When tetragonal TlSr5Ge2 (space group I4/mcm, tetragonal) is calculated with DFT (r2SCAN), the crystal density is 4.66 g/cm^3 and the cohesive energy is 2.94 eV per atom.
When Ta2Te (space group P4/nmm) is calculated with phonons alone in r2SCAN, at 300 K, the electron mean free path λ at 300 K (r2SCAN) is 2.0 nm.
We ran DFT (r2SCAN) on anti-La2O3-type magnesium nitride and found that its ε_∞ (r2SCAN) is 5.01.
When LaOs3Al2 (space group P6/mmm) is calculated with DFT-PBE, the crystal density is 11.81 g/cm^3, the E_compound − E_competing phases is 113 meV atom⁻¹, the cohesive energy is 6.26 eV per atom and the density of states at the Fermi level is 1.35 per eV per atom.
When CuS (space group Amm2) is calculated with DFT (r2SCAN), the magnetic moment per atom is 0.00 Bohr magnetons per atom.
We ran AMSET without the carriers' screening of phonons (r2SCAN's bands fitted to HSE06's, with spin-orbit coupling) on sulvanite-type copper vanadium telluride (space group P-43m, cubic) (temperature: 300, bands: hse06, carriers: electrons, doping: 19) and found that its AMSET-calculated electron mobility μ_e at 300 K is 91 cm² V⁻¹ s⁻¹, its electron drift mobility along the second-best axis at T = 300 K from AMSET is 91 cm² V⁻¹ s⁻¹, its POP share of the total electron scattering rate at 300 K (pure crystal) is 93 %, its intrinsic electron–polar-phonon scattering rate at 300 K is 18.2 per ps, its AMSET carrier mobility at an n-type doping level of 10¹⁹ cm⁻³ and T = 300 K is 50 cm² V⁻¹ s⁻¹ and its electrical conductivity σ calculated with AMSET for 10¹⁹ cm⁻³ electron doping at 300 K is 80 S/cm.
We ran DFT (r2SCAN) on rhombohedral InSbSe2 (space group R3m, rhombohedral) and found that its E_compound − E_competing phases is 193 meV atom⁻¹.
We ran r2SCAN, of the electrons alone, at long wavelengths on tetragonal Pb2BaF6 (space group I4/mmm, tetragonal) and found that its refractive index is 1.687 and its birefringence Δn is 0.019.
We ran DFT (r2SCAN) on hexagonal Ir3LuB2 (space group P6/mmm, hexagonal) and found that its mean absorption cross section per unit volume of a small sphere in water at wavelengths from 700 to 1350 nm is 4.8 μm² per μm³ and its mean absorption cross section per unit volume of a small sphere in water at wavelengths from 400 to 700 nm is 14.8 μm² per μm³.
When tetragonal Be2IrRuLa (space group I4mm, tetragonal) is calculated with DFT (r2SCAN), the heat of formation is -0.33 eV per atom.
We ran r2SCAN+rVV10 on Mg6Al6As8S15 (space group P2/m) and found that its heat of formation is -1.11 eV per atom.
When ScCo3B (space group Pm-3m) is calculated with DFT (r2SCAN), the volume per atom is 11.2 Å³/atom.
We ran PBE, from the Fermi surface on Mn2Fe2N (space group P4/mmm) and found that its mean plasma energy ħω_p is 2.72 eV.
When monoclinic MgLiF3 (space group P2_1/c, monoclinic) is calculated with DFT-PBEsol, the magnetic moment per atom is 0.00 Bohr magnetons per atom.
We ran DFT (r2SCAN) on tetragonal Sn2Pd2Mg (space group P-4m2, tetragonal) and found that its computed bandgap energy is 0.00 eV.
We ran r2SCAN+rVV10 on CaRh2Si2 (space group I4/mmm) and found that its crystal density is 6.10 g/cm^3, its E_compound − E_competing phases is -122 meV atom⁻¹, its cohesive energy is 5.74 eV per atom and its density of states at the Fermi level is 0.28 per eV per atom.